DFT (PBEsol) predicts that monoclinic CaMg$_{3}$Ge$_{8}$O$_{20}$ (space group Pm) has an average volume per atom of 10.3 Å3/atom.